Calculated properties

tetragonal Sn₂Pb₃S₄Se(100) surface [I4mm], 6.2 Å film by DFT (r2SCAN) (remark: doubtful: the cells may differ in a second way, such as a distortion that only some of them made, so their differences needn't come from the stated change) => EA 3.9 eV
monoclinic WTiO₅(010) surface [Cm], 5.7 Å film by DFT (PBEsol) => EA 5.4 eV